Simulation summary

* CaPtSi3 (I4mm): r2SCAN (remark: In frozen waves, with the same functional and other k-points, the mode nearest to the one at 259 cm⁻¹ lies at 270, so that frequency is doubtful) linear strain along a (%) per 1% increase in volume 0.39, percent expansion of the c axis for 1% volume expansion 0.22